Relaxed structures from a DFT study of Sn on Si's site at the C core of the basal 90° Shockley partial in SiC (P63mc)

They can include metastable forms and reference structures, such as a clean host or a free molecule. Learned potentials proposed many of the starting structures, and made any amorphous part.

The defect in the dipole's cell (C448Si447Sn), relaxed in r2SCAN:
896
Lattice="19.5304 -20.1947 -1.4829 17.7455 20.1947 1.5496 0 0 12.3107" pbc="T T T"
C 6.976 -2.976 -0.07
Si 5.309 -2.249 -0.097
C 19.102 -17.97 -0.037
Si 20.9 -17.345 -0.036
C 20.983 -15.451 -0.011
C 15.689 -15.426 -0.016
Si 17.463 -14.803 -0.01
Si 22.775 -14.825 -0.003
C 17.501 -12.91 0.012
C 22.815 -12.92 0.023
Si 15.738 -12.28 0.013
Si 21.042 -12.286 0.021
Si 26.388 -12.309 0.048
C 10.429 -10.418 0.021
C 15.739 -10.401 0.032
C 21.053 -10.391 0.04
Si 13.966 -9.786 0.034
Si 19.274 -9.761 0.041
C 8.649 -7.954 0.003
Si 10.424 -7.364 0.038
C 31.812 -5.315 0.027
Si 6.927 -4.851 -0.034
Si 28.18 -4.574 0.036
C 33.733 -2.811 -0.01
C 28.169 -2.601 0.001
Si 31.966 -2.149 -0.025
C 26.399 -10.392 0.053
Si 24.619 -9.745 0.05
C 13.948 -7.911 0.054
C 19.253 -7.865 0.061
C 24.617 -7.829 0.066
C 29.973 -7.822 0.052
Si 15.702 -7.264 0.062
Si 21.025 -7.231 0.067
Si 26.4 -7.175 0.067
C 10.419 -5.518 0.065
C 15.654 -5.381 0.09
C 20.972 -5.339 0.089
C 26.384 -5.255 0.081
Si 12.144 -4.827 0.084
Si 17.4 -4.73 0.094
Si 22.74 -4.693 0.096
C 12.088 -2.938 0.132
C 17.294 -2.837 0.123
C 22.624 -2.799 0.127
Si 15.505 -2.22 0.137
Si 20.797 -2.187 0.121
Si 26.226 -2.075 0.133
C 20.577 -0.304 0.14
Si 18.77 0.322 0.131
Si 10.321 -2.402 0.187
C 15.257 -0.335 0.156
Si 13.427 0.278 0.2
Si 24.047 0.369 0.196
C 25.841 -0.22 0.301
C 9.893 -0.562 0.465
C 8.302 -0.552 1.102
C 29.62 -0.195 1.301
C 4.419 -2.875 1.45
Si 7.882 -2.39 1.441
C 2.922 -0.317 1.412
Si 4.749 0.296 1.367
Si 31.41 0.386 1.423
C 4.935 2.188 1.431
Si 6.774 2.776 1.443
Si 18.244 -17.333 1.505
C 23.655 -15.468 1.532
C 18.328 -15.442 1.526
Si 14.833 -14.779 1.526
Si 20.11 -14.812 1.531
C 14.858 -12.897 1.548
Si 13.092 -12.277 1.55
Si 7.768 -7.351 1.535
C 7.78 -5.494 1.517
C 30.998 -2.758 1.528
Si 2.7 -2.213 1.451
Si 34.666 -2.185 1.522
Si 29.208 -2.05 1.499
C 34.877 -0.292 1.486
Si 36.68 0.333 1.498
C 31.586 2.274 1.496
Si 33.36 2.881 1.509
Si 28.166 3.019 1.524
C 6.818 4.684 1.498
C 28.179 4.867 1.539
Si 29.948 5.448 1.537
Si 10.43 10.443 1.545
C 15.799 12.311 1.53
C 21.098 12.282 1.533
Si 17.583 12.932 1.526
Si 22.869 12.886 1.533
Si 12.242 12.977 1.528
C 17.642 14.824 1.504
C 22.903 14.762 1.509
Si 14.097 15.486 1.501
Si 19.432 15.452 1.498
C 19.549 17.349 1.466
Si 17.806 17.996 1.467
C 20.152 -12.913 1.555
C 25.488 -12.941 1.579
Si 18.384 -12.285 1.555
Si 23.712 -12.293 1.568
C 13.09 -10.412 1.567
C 18.391 -10.396 1.575
C 23.726 -10.387 1.584
Si 11.315 -9.813 1.564
Si 16.616 -9.768 1.576
Si 21.943 -9.754 1.584
Si 27.291 -9.743 1.596
C 11.307 -7.952 1.575
C 16.594 -7.879 1.597
C 21.93 -7.851 1.602
C 27.296 -7.816 1.602
Si 13.058 -7.304 1.592
Si 18.356 -7.245 1.603
Si 23.708 -7.209 1.608
Si 29.08 -7.168 1.59
C 13.025 -5.429 1.619
C 18.302 -5.358 1.627
C 23.668 -5.31 1.628
C 29.092 -5.234 1.577
Si 9.544 -4.916 1.6
Si 14.758 -4.756 1.63
Si 20.059 -4.715 1.633
Si 30.924 -4.658 1.563
Si 25.447 -4.644 1.631
C 21.249 2.229 1.647
C 26.43 2.389 1.638
Si 17.702 2.838 1.642
Si 22.987 2.876 1.646
C 12.237 4.676 1.607
C 17.615 4.726 1.613
C 22.921 4.76 1.611
Si 8.624 5.298 1.567
Si 14.021 5.334 1.605
Si 19.38 5.365 1.608
Si 24.663 5.43 1.595
C 8.635 7.228 1.559
C 13.992 7.242 1.58
C 19.339 7.257 1.583
C 24.642 7.3 1.576
C 29.954 7.317 1.557
Si 12.204 7.869 1.572
Si 17.559 7.88 1.579
Si 22.868 7.893 1.579
Si 28.18 7.919 1.561
C 12.207 9.782 1.552
C 17.55 9.771 1.557
C 22.856 9.765 1.561
Si 15.776 10.409 1.551
Si 21.088 10.396 1.555
Si 26.397 10.378 1.564
C 9.553 -3.084 1.681
C 14.659 -2.862 1.664
C 19.942 -2.822 1.659
C 25.353 -2.745 1.669
Si 12.874 -2.263 1.683
Si 18.136 -2.202 1.66
Si 23.49 -2.156 1.67
C 17.922 -0.316 1.672
C 23.219 -0.279 1.722
Si 16.108 0.31 1.685
Si 21.419 0.338 1.683
C 10.51 2.094 1.659
C 15.939 2.203 1.654
Si 12.305 2.773 1.653
C 12.577 -0.377 1.767
Si 10.703 0.194 1.904
Si 26.623 0.544 1.883
Si 7.487 0.209 2.749
Si 28.832 0.547 2.805
C 5.614 -0.358 2.875
C 19.102 -17.97 3.041
Si 20.899 -17.345 3.042
Si 6.931 -4.853 3.04
C 7 -2.979 2.987
Si 5.322 -2.253 2.971
C 32.236 -0.263 2.975
Si 2.066 0.323 2.958
Si 34.034 0.349 3.02
C 7.683 2.109 2.971
C 2.238 2.214 2.981
C 34.205 2.239 3.046
C 29.008 2.393 3.041
Si 4.053 2.829 2.977
Si 30.767 2.942 3.043
Si 5.928 5.337 3.037
C 14.974 14.842 3.044
C 20.284 14.806 3.043
Si 22.064 15.422 3.039
Si 16.775 15.465 3.038
C 16.89 17.363 3.011
C 20.983 -15.451 3.067
C 15.689 -15.427 3.061
Si 17.463 -14.803 3.068
Si 22.775 -14.825 3.075
C 17.5 -12.91 3.09
C 22.815 -12.92 3.101
Si 15.737 -12.279 3.091
Si 21.042 -12.286 3.099
Si 26.388 -12.31 3.125
C 10.429 -10.421 3.098
C 15.738 -10.401 3.11
C 21.054 -10.391 3.118
C 26.399 -10.393 3.131
Si 13.965 -9.784 3.109
Si 19.274 -9.762 3.118
Si 24.62 -9.746 3.128
C 8.649 -7.955 3.079
C 13.946 -7.906 3.127
C 19.254 -7.866 3.138
C 24.617 -7.829 3.143
C 29.973 -7.822 3.13
Si 10.424 -7.363 3.111
Si 15.701 -7.263 3.137
Si 21.025 -7.231 3.145
Si 26.4 -7.175 3.145
C 10.416 -5.514 3.133
C 31.812 -5.315 3.104
Si 28.18 -4.574 3.114
C 33.733 -2.811 3.068
C 28.169 -2.601 3.079
Si 31.966 -2.149 3.053
Si 9.542 2.699 3.146
C 9.526 4.633 3.123
C 25.545 4.83 3.135
C 30.812 4.814 3.07
Si 11.32 5.301 3.136
Si 16.71 5.354 3.146
Si 22.03 5.381 3.145
Si 27.3 5.464 3.089
C 11.31 7.224 3.112
C 16.671 7.252 3.121
C 21.995 7.266 3.121
C 27.294 7.324 3.098
Si 9.53 7.872 3.097
Si 14.885 7.874 3.116
Si 20.219 7.883 3.119
Si 25.519 7.91 3.111
C 9.537 9.793 3.085
C 14.882 9.774 3.094
C 20.207 9.767 3.098
C 25.511 9.771 3.104
Si 13.105 10.419 3.088
Si 18.437 10.403 3.092
Si 23.738 10.385 3.097
C 13.126 12.331 3.07
C 18.456 12.299 3.069
C 23.739 12.258 3.077
Si 14.919 12.946 3.065
Si 20.232 12.918 3.067
C 15.651 -5.379 3.163
C 20.973 -5.34 3.166
C 26.384 -5.255 3.159
Si 12.142 -4.823 3.16
Si 17.398 -4.73 3.169
Si 22.741 -4.693 3.174
C 12.087 -2.935 3.21
C 17.284 -2.836 3.194
C 22.626 -2.799 3.204
Si 10.321 -2.405 3.226
Si 15.488 -2.22 3.203
Si 20.8 -2.187 3.198
Si 26.226 -2.075 3.211
C 15.256 -0.334 3.233
C 20.578 -0.304 3.218
Si 18.771 0.324 3.209
C 13.246 2.172 3.204
C 18.606 2.216 3.185
C 23.866 2.259 3.191
Si 15.02 2.82 3.187
Si 20.357 2.851 3.181
Si 25.569 2.969 3.175
C 14.935 4.712 3.151
C 20.276 4.737 3.152
Si 13.428 0.279 3.279
Si 24.047 0.369 3.274
C 25.841 -0.22 3.379
C 9.895 -0.57 3.537
C 8.305 -0.559 4.179
C 29.62 -0.195 4.379
Si 4.753 0.295 4.441
C 4.419 -2.876 4.516
Si 7.881 -2.395 4.508
Si 2.701 -2.213 4.523
C 2.924 -0.317 4.487
Si 31.41 0.386 4.501
C 4.935 2.186 4.507
Si 6.775 2.771 4.519
C 19.542 17.349 4.544
Si 17.802 17.996 4.545
C 18.001 19.892 4.519
Si 18.244 -17.333 4.582
C 23.656 -15.469 4.609
C 18.328 -15.442 4.603
Si 14.833 -14.78 4.604
Si 20.11 -14.812 4.609
C 14.858 -12.898 4.626
C 20.152 -12.913 4.633
Si 13.093 -12.277 4.627
Si 18.384 -12.285 4.633
Si 23.712 -12.293 4.646
C 13.09 -10.413 4.643
Si 11.316 -9.815 4.639
C 11.308 -7.957 4.646
Si 7.767 -7.354 4.612
C 7.779 -5.498 4.593
Si 30.924 -4.658 4.64
C 30.998 -2.758 4.606
Si 34.666 -2.185 4.601
Si 29.208 -2.05 4.577
C 34.877 -0.291 4.564
Si 36.679 0.333 4.576
C 31.586 2.274 4.574
Si 33.36 2.88 4.587
Si 28.166 3.019 4.602
C 6.819 4.68 4.574
C 28.178 4.867 4.617
Si 8.624 5.295 4.641
Si 29.948 5.448 4.615
C 8.635 7.226 4.635
C 29.954 7.316 4.635
Si 12.204 7.868 4.649
Si 28.18 7.917 4.638
C 12.207 9.781 4.629
C 17.55 9.771 4.634
C 22.856 9.765 4.638
Si 10.43 10.442 4.623
Si 15.776 10.409 4.629
Si 21.088 10.396 4.633
Si 26.398 10.377 4.641
C 15.798 12.31 4.607
C 21.098 12.282 4.61
Si 17.582 12.931 4.604
Si 22.87 12.886 4.61
Si 12.242 12.977 4.606
C 17.64 14.824 4.581
C 22.905 14.763 4.585
Si 14.097 15.486 4.579
Si 19.429 15.451 4.576
C 25.488 -12.942 4.656
C 18.391 -10.396 4.653
C 23.726 -10.388 4.662
Si 16.616 -9.768 4.653
Si 21.943 -9.754 4.662
Si 27.291 -9.744 4.673
C 16.593 -7.879 4.672
C 21.93 -7.851 4.68
C 27.296 -7.816 4.68
Si 13.058 -7.305 4.666
Si 18.356 -7.245 4.68
Si 23.708 -7.209 4.686
Si 29.08 -7.168 4.668
C 13.025 -5.43 4.693
C 18.302 -5.358 4.702
C 23.668 -5.31 4.706
C 29.092 -5.234 4.655
Si 9.543 -4.924 4.669
Si 14.758 -4.756 4.705
Si 20.059 -4.715 4.709
Si 25.447 -4.644 4.709
C 9.552 -3.091 4.711
C 14.659 -2.862 4.738
C 19.943 -2.821 4.732
C 25.353 -2.745 4.747
Si 18.137 -2.202 4.731
Si 23.49 -2.156 4.748
C 17.922 -0.316 4.749
C 10.509 2.09 4.732
C 15.939 2.203 4.73
C 21.249 2.229 4.725
C 26.43 2.389 4.716
Si 12.304 2.772 4.729
Si 17.702 2.838 4.72
Si 22.987 2.876 4.724
C 12.237 4.676 4.685
C 17.615 4.726 4.69
C 22.921 4.76 4.688
Si 14.021 5.334 4.683
Si 19.379 5.365 4.686
Si 24.663 5.429 4.673
C 13.992 7.242 4.658
C 19.339 7.257 4.661
C 24.642 7.299 4.654
Si 17.558 7.88 4.657
Si 22.869 7.893 4.656
Si 12.874 -2.264 4.759
C 12.576 -0.378 4.846
C 23.219 -0.279 4.8
Si 16.107 0.311 4.762
Si 21.419 0.338 4.761
Si 10.703 0.191 4.976
Si 26.623 0.544 4.961
Si 7.487 0.207 5.826
Si 28.832 0.547 5.883
C 6.977 -2.986 6.043
Si 5.311 -2.253 6.038
C 5.612 -0.359 5.95
Si 2.067 0.322 6.034
C 7.684 2.108 6.048
C 19.102 -17.97 6.119
Si 20.9 -17.345 6.119
C 20.983 -15.451 6.144
C 15.689 -15.426 6.139
Si 17.463 -14.803 6.145
Si 6.926 -4.86 6.114
C 33.733 -2.811 6.146
Si 31.966 -2.149 6.131
C 32.236 -0.263 6.053
Si 34.034 0.349 6.098
C 2.239 2.214 6.058
C 34.205 2.239 6.124
C 29.008 2.393 6.119
Si 4.053 2.828 6.054
Si 30.767 2.942 6.121
C 30.812 4.814 6.148
Si 5.929 5.336 6.114
C 13.126 12.331 6.147
C 18.455 12.299 6.146
Si 14.919 12.946 6.143
Si 20.232 12.917 6.144
C 14.974 14.842 6.122
C 20.284 14.806 6.119
Si 22.063 15.421 6.114
Si 16.775 15.465 6.116
C 16.89 17.363 6.091
Si 22.776 -14.825 6.152
C 17.501 -12.91 6.168
C 22.815 -12.92 6.179
Si 15.738 -12.28 6.168
Si 21.042 -12.286 6.176
Si 26.388 -12.31 6.203
C 10.43 -10.419 6.177
C 15.739 -10.401 6.187
C 21.053 -10.391 6.196
C 26.399 -10.393 6.208
Si 13.966 -9.786 6.185
Si 19.274 -9.761 6.196
Si 24.62 -9.746 6.206
C 8.648 -7.959 6.156
C 13.947 -7.91 6.2
C 19.253 -7.865 6.216
C 24.617 -7.829 6.221
C 29.973 -7.822 6.208
Si 10.425 -7.374 6.182
Si 15.701 -7.264 6.213
Si 21.025 -7.231 6.222
Si 26.4 -7.175 6.223
C 10.42 -5.533 6.197
C 15.654 -5.381 6.236
C 20.972 -5.339 6.244
C 26.384 -5.255 6.237
C 31.812 -5.315 6.182
Si 12.143 -4.831 6.237
Si 17.401 -4.73 6.244
Si 28.18 -4.574 6.192
C 28.169 -2.601 6.156
Si 9.542 2.709 6.216
C 9.526 4.638 6.197
C 14.936 4.712 6.229
C 20.275 4.737 6.229
C 25.545 4.83 6.213
Si 11.32 5.303 6.213
Si 16.71 5.354 6.224
Si 22.03 5.38 6.223
Si 27.3 5.464 6.167
C 11.311 7.226 6.19
C 16.671 7.253 6.199
C 21.995 7.266 6.198
C 27.295 7.324 6.176
Si 9.53 7.871 6.174
Si 14.885 7.875 6.193
Si 20.219 7.882 6.196
Si 25.519 7.91 6.188
C 9.537 9.793 6.162
C 14.882 9.774 6.171
C 20.206 9.766 6.175
C 25.511 9.769 6.181
Si 13.105 10.419 6.165
Si 18.437 10.403 6.169
Si 23.737 10.383 6.174
C 23.738 12.257 6.154
Si 22.74 -4.693 6.251
C 12.087 -2.94 6.288
C 17.295 -2.837 6.265
C 22.624 -2.799 6.282
Si 10.315 -2.413 6.257
Si 15.505 -2.219 6.269
Si 20.797 -2.187 6.276
Si 26.226 -2.075 6.288
C 15.255 -0.334 6.309
C 20.577 -0.304 6.296
Si 18.77 0.322 6.286
C 13.245 2.173 6.281
C 18.605 2.215 6.263
C 23.866 2.259 6.269
Si 15.02 2.819 6.264
Si 20.357 2.851 6.259
Si 25.569 2.969 6.253
Si 13.423 0.28 6.359
Si 24.047 0.369 6.352
C 25.841 -0.22 6.457
C 9.888 -0.576 6.624
C 8.295 -0.57 7.258
C 29.62 -0.195 7.457
Si 4.75 0.294 7.517
C 9.474 -3.165 7.646
C 4.432 -2.877 7.599
Si 7.852 -2.404 7.557
Si 2.708 -2.214 7.604
C 2.924 -0.318 7.563
C 34.877 -0.292 7.642
Si 31.41 0.386 7.578
C 4.936 2.186 7.584
Si 6.776 2.773 7.595
C 19.549 17.349 7.622
Si 17.806 17.995 7.623
C 18.002 19.891 7.596
Si 18.244 -17.333 7.66
C 23.656 -15.469 7.687
C 18.328 -15.442 7.681
Si 14.833 -14.779 7.682
Si 20.11 -14.812 7.686
C 14.858 -12.897 7.704
C 20.152 -12.913 7.71
C 25.488 -12.941 7.734
Si 13.092 -12.275 7.705
Si 18.384 -12.284 7.71
Si 23.712 -12.293 7.723
C 13.089 -10.409 7.721
C 18.39 -10.396 7.73
C 23.726 -10.388 7.74
Si 11.314 -9.81 7.72
Si 16.615 -9.768 7.731
Si 21.943 -9.754 7.739
C 11.304 -7.948 7.73
Si 7.759 -7.364 7.689
Si 13.062 -7.313 7.74
Si 29.08 -7.168 7.746
C 7.764 -5.516 7.669
C 29.092 -5.234 7.732
Si 9.53 -4.962 7.722
Si 30.924 -4.658 7.718
C 30.998 -2.758 7.684
Si 34.667 -2.185 7.678
Si 29.208 -2.05 7.655
Si 36.681 0.333 7.653
C 31.586 2.274 7.652
Si 33.36 2.88 7.665
Si 28.166 3.019 7.68
C 6.819 4.682 7.651
C 28.179 4.867 7.695
Si 8.626 5.295 7.719
Si 29.948 5.448 7.693
C 8.636 7.226 7.713
C 13.993 7.244 7.735
C 19.339 7.257 7.738
C 24.643 7.299 7.732
C 29.955 7.317 7.713
Si 12.205 7.869 7.727
Si 17.559 7.88 7.734
Si 22.868 7.892 7.733
Si 28.18 7.918 7.716
C 12.207 9.782 7.707
C 17.55 9.771 7.712
C 22.855 9.763 7.715
Si 10.43 10.442 7.7
Si 15.776 10.409 7.706
Si 21.087 10.395 7.71
Si 26.397 10.374 7.718
C 15.799 12.311 7.685
C 21.096 12.281 7.687
Si 17.583 12.932 7.681
Si 22.868 12.883 7.687
Si 12.242 12.977 7.684
C 17.642 14.824 7.659
C 22.901 14.759 7.661
Si 14.097 15.486 7.657
Si 19.432 15.451 7.653
Si 27.291 -9.743 7.751
C 16.592 -7.878 7.75
C 21.93 -7.851 7.758
C 27.296 -7.816 7.758
Si 18.355 -7.245 7.758
Si 23.708 -7.209 7.763
C 13.036 -5.446 7.761
C 18.3 -5.357 7.78
C 23.667 -5.31 7.784
Si 14.766 -4.759 7.777
Si 20.058 -4.714 7.787
Si 25.446 -4.644 7.787
C 14.694 -2.863 7.798
C 19.94 -2.822 7.812
C 25.352 -2.745 7.824
Si 12.922 -2.269 7.818
Si 18.133 -2.203 7.811
Si 23.489 -2.156 7.825
C 17.921 -0.317 7.827
Si 16.106 0.308 7.84
Si 21.419 0.338 7.839
C 10.511 2.122 7.798
C 15.937 2.202 7.809
C 21.249 2.229 7.803
C 26.43 2.389 7.794
Si 12.308 2.784 7.804
Si 17.701 2.837 7.798
Si 22.987 2.876 7.801
C 12.24 4.683 7.762
C 17.615 4.726 7.768
C 22.921 4.76 7.766
Si 14.023 5.337 7.761
Si 19.379 5.364 7.763
Si 24.663 5.429 7.751
C 12.564 -0.378 7.929
C 23.219 -0.279 7.877
Si 10.676 0.245 8.046
Si 26.623 0.544 8.039
Si 7.47 0.215 8.905
C 5.605 -0.359 9.027
Si 28.832 0.547 8.96
C 7.017 -2.977 9.148
Si 5.33 -2.254 9.127
C 32.236 -0.263 9.131
Si 2.068 0.321 9.112
C 7.683 2.114 9.124
C 2.239 2.213 9.136
Si 4.054 2.828 9.132
C 19.102 -17.97 9.196
Si 20.9 -17.345 9.197
C 20.984 -15.451 9.222
C 15.689 -15.426 9.217
Si 17.463 -14.803 9.223
Si 22.776 -14.825 9.229
C 17.5 -12.91 9.245
Si 15.737 -12.279 9.246
C 8.65 -7.952 9.236
Si 6.936 -4.856 9.197
C 33.734 -2.811 9.223
C 28.169 -2.601 9.234
Si 31.966 -2.149 9.209
Si 34.034 0.349 9.175
C 34.205 2.238 9.201
C 29.008 2.394 9.197
Si 30.767 2.942 9.198
C 30.812 4.815 9.226
Si 5.929 5.337 9.191
Si 27.3 5.464 9.245
C 9.537 9.793 9.24
C 14.882 9.775 9.249
Si 13.105 10.42 9.243
Si 18.437 10.403 9.247
C 13.126 12.331 9.225
C 18.456 12.299 9.224
C 23.733 12.25 9.232
Si 14.919 12.946 9.22
Si 20.232 12.917 9.222
C 14.974 14.842 9.199
C 20.286 14.806 9.197
Si 22.067 15.42 9.193
Si 16.776 15.465 9.194
C 16.892 17.363 9.168
C 22.815 -12.92 9.256
Si 21.042 -12.286 9.254
Si 26.388 -12.31 9.28
C 10.429 -10.419 9.255
C 15.739 -10.4 9.265
C 21.053 -10.391 9.273
C 26.399 -10.393 9.286
Si 13.966 -9.785 9.265
Si 19.274 -9.761 9.274
Si 24.619 -9.745 9.283
C 13.946 -7.908 9.283
C 19.253 -7.865 9.294
C 24.616 -7.829 9.299
C 29.973 -7.822 9.285
Si 10.422 -7.35 9.268
Si 15.7 -7.263 9.293
Si 21.024 -7.231 9.3
Si 26.4 -7.175 9.3
C 10.417 -5.486 9.29
C 15.651 -5.378 9.318
C 20.971 -5.339 9.322
C 26.384 -5.255 9.314
C 31.812 -5.315 9.26
Si 12.183 -4.857 9.314
Si 17.399 -4.73 9.324
Si 22.74 -4.693 9.329
Si 28.179 -4.574 9.269
C 17.289 -2.837 9.349
Sn 10.351 -2.344 9.33
C 18.605 2.214 9.34
C 23.866 2.259 9.347
Si 9.545 2.706 9.303
Si 15.019 2.82 9.342
Si 20.357 2.85 9.336
Si 25.569 2.969 9.33
C 9.527 4.638 9.278
C 14.936 4.713 9.306
C 20.275 4.737 9.307
C 25.545 4.83 9.291
Si 11.322 5.306 9.292
Si 16.71 5.354 9.301
Si 22.03 5.38 9.301
C 11.311 7.227 9.268
C 16.672 7.253 9.277
C 21.995 7.266 9.276
C 27.295 7.324 9.254
Si 9.53 7.872 9.252
Si 14.886 7.877 9.271
Si 20.219 7.882 9.274
Si 25.519 7.91 9.267
C 20.206 9.766 9.253
C 25.51 9.771 9.26
Si 23.735 10.38 9.252
C 12.289 -3.007 9.363
C 22.624 -2.799 9.359
Si 15.496 -2.223 9.359
Si 20.797 -2.187 9.354
Si 26.226 -2.075 9.366
C 15.253 -0.337 9.388
C 20.577 -0.304 9.373
Si 13.423 0.281 9.434
Si 18.77 0.322 9.364
Si 24.047 0.369 9.43
C 13.242 2.176 9.36
C 25.841 -0.22 9.535
C 9.803 -0.351 9.723
C 8.264 -0.517 10.359
C 29.62 -0.195 10.534
C 2.924 -0.317 10.643
Si 4.751 0.295 10.597
Si 18.244 -17.333 10.737
C 4.43 -2.875 10.677
Si 7.858 -2.38 10.704
Si 2.707 -2.213 10.68
Si 29.208 -2.05 10.732
C 34.878 -0.292 10.719
Si 36.681 0.333 10.731
Si 31.41 0.386 10.656
C 4.936 2.186 10.663
C 31.586 2.274 10.729
Si 6.776 2.775 10.674
Si 33.36 2.881 10.742
C 6.819 4.683 10.729
C 17.642 14.824 10.737
C 22.907 14.763 10.741
Si 14.098 15.486 10.735
Si 19.432 15.451 10.731
C 19.549 17.349 10.699
Si 17.807 17.995 10.7
C 18.003 19.891 10.674
C 23.656 -15.469 10.765
C 18.328 -15.442 10.758
Si 14.833 -14.779 10.759
Si 20.11 -14.812 10.764
C 14.858 -12.896 10.781
C 20.152 -12.913 10.788
C 25.488 -12.941 10.812
Si 13.092 -12.275 10.783
Si 18.384 -12.284 10.788
Si 23.712 -12.293 10.801
C 13.089 -10.409 10.8
C 18.39 -10.396 10.808
C 23.726 -10.387 10.817
Si 11.314 -9.809 10.796
Si 16.615 -9.768 10.809
Si 21.943 -9.754 10.817
Si 27.291 -9.743 10.829
C 11.304 -7.947 10.806
C 16.592 -7.878 10.829
C 21.93 -7.85 10.836
C 27.296 -7.816 10.835
Si 7.764 -7.355 10.769
Si 13.062 -7.312 10.83
Si 18.355 -7.245 10.836
Si 23.708 -7.208 10.841
Si 29.08 -7.168 10.823
C 7.774 -5.502 10.752
C 29.092 -5.234 10.81
Si 30.924 -4.658 10.796
C 30.998 -2.758 10.761
Si 34.667 -2.185 10.756
Si 28.166 3.019 10.757
C 12.242 4.687 10.841
C 17.615 4.726 10.846
C 22.921 4.76 10.844
C 28.179 4.867 10.773
Si 8.625 5.297 10.798
Si 14.024 5.339 10.839
Si 19.379 5.364 10.841
Si 24.663 5.43 10.829
Si 29.948 5.449 10.77
C 8.636 7.227 10.791
C 13.994 7.246 10.813
C 19.339 7.257 10.816
C 24.642 7.299 10.81
C 29.954 7.318 10.79
Si 12.205 7.87 10.805
Si 17.559 7.88 10.812
Si 22.868 7.892 10.812
Si 28.18 7.918 10.794
C 12.207 9.782 10.785
C 17.55 9.771 10.79
C 22.855 9.763 10.795
Si 10.43 10.443 10.778
Si 15.776 10.409 10.784
Si 21.088 10.396 10.788
Si 26.399 10.379 10.797
C 15.799 12.311 10.763
C 21.098 12.282 10.766
Si 17.583 12.932 10.759
Si 22.87 12.885 10.766
Si 12.242 12.977 10.761
C 13.035 -5.446 10.862
C 18.3 -5.357 10.859
C 23.667 -5.31 10.861
Si 9.534 -4.923 10.851
Si 14.765 -4.759 10.867
Si 20.058 -4.715 10.865
Si 25.446 -4.644 10.865
C 14.692 -2.864 10.913
C 19.94 -2.822 10.89
C 25.352 -2.745 10.902
Si 12.918 -2.272 10.931
Si 18.133 -2.203 10.891
Si 23.489 -2.156 10.903
C 17.921 -0.318 10.905
Si 16.106 0.307 10.917
Si 21.419 0.338 10.916
C 10.523 2.134 10.909
C 15.938 2.201 10.885
C 21.249 2.229 10.88
C 26.43 2.389 10.871
Si 12.311 2.79 10.89
Si 17.701 2.837 10.875
Si 22.987 2.876 10.879
C 9.482 -3.113 11.026
C 12.569 -0.383 10.996
C 23.219 -0.279 10.955
Si 26.623 0.544 11.116
Si 10.706 0.243 11.165
Si 7.469 0.224 11.992
Si 28.832 0.548 12.038
C 5.604 -0.355 12.114
C 32.236 -0.263 12.208
Si 2.068 0.322 12.191
C 7.681 2.119 12.209
C 2.239 2.214 12.214
Si 4.054 2.828 12.21
C 16.892 17.363 12.245
Si 34.034 0.349 12.253
C 34.205 2.239 12.279
C 29.008 2.394 12.274
Si 30.767 2.942 12.276
C 30.812 4.815 12.304
Si 5.929 5.337 12.27
Si 27.3 5.464 12.323
C 11.311 7.227 12.346
C 27.295 7.324 12.331
Si 9.53 7.872 12.33
Si 14.886 7.876 12.349
Si 25.52 7.911 12.344
C 9.537 9.793 12.318
C 14.882 9.775 12.327
C 20.206 9.766 12.331
C 25.511 9.772 12.337
Si 13.105 10.42 12.321
Si 18.438 10.404 12.325
Si 23.737 10.383 12.33
C 13.126 12.331 12.303
C 18.456 12.299 12.302
C 23.737 12.256 12.31
Si 14.919 12.946 12.298
Si 20.233 12.918 12.3
C 14.974 14.842 12.277
C 20.286 14.807 12.275
Si 22.067 15.422 12.271
Si 16.776 15.465 12.272
C 13.248 2.173 12.437
C 18.605 2.215 12.418
C 23.866 2.259 12.424
Si 9.543 2.716 12.387
Si 15.021 2.819 12.42
Si 20.357 2.851 12.414
Si 25.569 2.969 12.408
C 9.524 4.644 12.36
C 14.936 4.712 12.384
C 20.275 4.737 12.385
C 25.545 4.83 12.368
Si 11.321 5.306 12.37
Si 16.71 5.354 12.38
Si 22.03 5.38 12.379
C 16.671 7.253 12.354
C 21.995 7.266 12.355
Si 20.219 7.883 12.352
C 18.002 19.892 13.752
